We ran r2SCAN+rVV10 on one NH3 molecule in P-doped amorphous SiO2 (PSG) with eight Si atoms for every P atom (simulation cell Si32P4O74) (at rest in the lowest-energy site of one cell, centered 2.26 Å from the nearest atom of the pristine glass, shortest contact N–Si 2.00 Å) (remark: the glass is a bond-switching model) and found that its harmonic wavenumber of the guest with the glass held still (7th highest mode) is 780 cm-1, its harmonic wavenumber of the guest with the glass held still (8th highest mode) is 750 cm-1, its harmonic wavenumber of the guest with the glass held still (9th highest mode) is 400 cm-1, its harmonic wavenumber of the guest with the glass held still (10th highest mode) is 270 cm-1, its harmonic wavenumber of the guest with the glass held still (11th highest mode) is 200 cm-1 and its harmonic wavenumber of the guest with the glass held still (12th highest mode) is 170 cm-1.

When the reaction Hf(NMe2)4 → Hf(NMe2)3* + NMe2* (Hf(NMe2)4 = tetrakis(dimethylamido)hafnium) at a full inhibitor layer of pyridine (bound by pyridine → pyridine*; 2.5 per nm²) on Ru(0001) (clean surface) (surface cell area 1.57 nm²) is calculated with r2SCAN+rVV10 (remark: not checked against measurements; from a constrained structure, not a true saddle), the transition-state energy (relative to the separated reactants) is 1.18 eV, the activation barrier (from the adsorbed state) is 2.14 eV and the shift of the transition-state energy by the inhibitor (inhibited less uninhibited surface, each at its best site) is 4.38 eV.

We ran r2SCAN ΔSCF on r2SCAN+rVV10 geometries on a Cl atom (bonded to Ge of the surface) of reacted SiCl4 (split into Cl3Si (on Ge) and Cl (on Ge)) on bare Ge(100) in the p(2×2) buckled-dimer reconstruction (adsorption density 0.78 nm⁻²) (remark: not checked against measurements; other products may be lower) and found that its core-level Cl 2p3/2 binding-energy shift (relative to Cl bonded to Si in gaseous SiCl4) is -3.64 eV, its initial-state part of the Cl 2p3/2 shift (relative to Cl bonded to Si in gaseous SiCl4) is -1.23 eV and its final-state (screening) part of the Cl 2p3/2 shift (relative to Cl bonded to Si in gaseous SiCl4) is -2.41 eV.

When a C atom (bonded to H, 2 C and Ru; the higher in binding energy of 2 such; one of 4 alike) of gaseous bis(ethylcyclopentadienyl)ruthenium (Ru(EtCp)2) (single molecule in vacuum) is calculated with r2SCAN ΔSCF on r2SCAN+rVV10 geometries (remark: its lab check passed, but lacked some of these elements), the core-level C 1s binding energy (from the vacuum level, calibrated to one measured line) is 289.87 eV, the core-level C 1s binding-energy shift (relative to C bonded to 4 H in gaseous CH4) is -0.98 eV, the initial-state part of the C 1s shift (relative to C bonded to 4 H in gaseous CH4) is 0.80 eV and the final-state (screening) part of the C 1s shift (relative to C bonded to 4 H in gaseous CH4) is -1.78 eV.

When Li2AgPb [F-43m, no. 216] (r2SCAN-relaxed structure) is calculated with r2SCAN + spin-orbit coupling + Boltzmann transport with a constant mean free path (remark: not checked against measurements), the transverse orbital magnetoresistance Δρ/ρ (averaged over three axes, with field times mean free path at 100 T nm) is 0.42 %, the transverse orbital magnetoresistance Δρ/ρ (averaged over three axes, with field times mean free path at 1000 T nm) is 21 %, the longitudinal orbital magnetoresistance Δρ/ρ (averaged over three axes, with field times mean free path at 100 T nm) is 0.40 % and the longitudinal orbital magnetoresistance Δρ/ρ (averaged over three axes, with field times mean free path at 1000 T nm) is 16 %.

We ran DFT-PBEsol on wurtzite ZnO with Mg on 50% of the cation sites, with the dopants filling adjacent basal planes in turn (stress-free, Zn24Mg24O48 cell) (remark: not checked against measurements) and found that its electromechanical coupling kt² is 15.5 %.

We ran r2SCAN with HSE06 band edges on a phosphorus substitutional on oxygen in α-Ga2O3 (remark: an unsure finite-size correction; a charge may not be stable; the host's gap may be too narrow; this method missed its lab check) and found that its transition level above valence band (+5/+4) is 2.39 eV, its transition level below conduction band (+5/+4) is 2.25 eV, its transition level above valence band (+4/+3) is 2.59 eV and its transition level below conduction band (+4/+3) is 2.05 eV.

When a chromium substitutional on tantalum in orthorhombic Ta3N5 (occupying 8f with 6 N neighbours at an average 2.09 Å) is calculated with r2SCAN with HSE06 band edges (remark: a charge may not be stable; this method missed its lab check on levels), the zero phonon line (electron capture at charge 0) is 1.28 eV, the relaxation energy (electron capture at charge 0) is 0.80 eV, the mean phonon energy (electron capture at charge 0) is 68 meV, the lower bound on the Huang Rhys factor (electron capture at charge 0) is 11.7 and the classical barrier to nonradiative capture (electron capture at charge 0) is 0.07 eV.

When the reaction H(g) → H(surface) on H-covered diamond(100) at 15.8 H atoms/nm², starting from the clean (2×1) symmetric-dimer surface (1.01 nm² supercell) is calculated with rev-vdW-DF2//r2SCAN+rVV10 (remark: r2SCAN+rVV10 missed its lab check on metals; r2SCAN+rVV10's magnetism here may be an artefact), the mean reaction energy (from zero up to this coverage) is -4.31 eV.

We ran r2SCAN+rVV10 on TDMAH adsorbed on clean Mo(110) (not dissociated, surface concentration 0.89E14 cm-2) and found that its net Bader charge on the adsorbate is -0.42 e and its work function change on adsorption is -1.68 eV.

We ran PBEsol ΔSCF on r2SCAN geometries on a hafnium substitutional on zirconium in monoclinic ZrO2 (charge 0, atom: Zr with 7 O at 2.05 to 2.28 Å, 3.9 Å from the defect) (remark: such values missed their lab check, which had only other elements) and found that its core-level Zr 3d binding-energy shift (relative to the perfect crystal) is -0.01 eV.

When the reaction Ga(C2H5)2* → GaH(C2H5)* + C2H4(g) (β-hydride elimination; the group's β H atom goes to the Ga atom that bore the alkyl) at the two atoms of one dimer (Si-Ga(C2H5)2 and Si-H) on silicon (001)-2x1 passivated with hydrogen except at the sites involved (cell area 2.36 nm²) is calculated with HSE06-D3(BJ)//r2SCAN+rVV10 with a CCSD(T) cluster correction (remark: not checked against measurements; the products lie above the transition state; the saddle covers only part of the step), the activation barrier (from the start of the path) is 1.52 eV and the overall barrier (largest rise from any state to a later one, desorption included) is 1.52 eV.